Computed values

Pd_4 on clean TiC(100), most stable structure that is 3D or stands on the surface by r2SCAN+rVV10 -> closest Pd···Pd contact within the cluster 2.58 angstrom, shortest adsorbate–C(surface) distance 1.97 angstrom, net atomic charge summed over the cluster, Bader method -0.73 e, Hirshfeld-partitioned net spin moment on the supported cluster 0.0 μ_B, cluster adhesion energy referenced to the unrelaxed gas-phase cluster in its supported shape (positive means bound) 7.65 eV